Computed values

a-SiO2 (4.1 OH/nm²), C atom (in a molecule with no bond to the surface; bonded to 3 H and O) of intact adsorbed MeOH, adsorbate coverage of 0.69 per nm² by r2SCAN on r2SCAN+rVV10 geometries (remark: one small patch, and a learned potential made the glass; the surface is metastable, as it has a lower form) => Q_Bader of C (ground state) 0.56 e, net Bader charge of the core-ionized carbon atom, core-hole charge included -0.58 e, ΔN_Bader of the adsorbate (core-hole state minus ground state, overestimates charge transfer) 0.07
Ru(0001), with a quarter layer of O in hcp hollows (2×2), C atom (bonded to 3 H and C; one of 3 alike) of intact adsorbed GaEt3, coverage 0.99 per nm² by r2SCAN on r2SCAN+rVV10 geometries (remark: at best metastable, as a reacted form is lower) => Q_Bader of C (ground state) 0.01 e, net Bader charge of the core-ionized carbon atom, core-hole charge included -1.10 e, ΔN_Bader of the adsorbate (core-hole state minus ground state, overestimates charge transfer) 0.41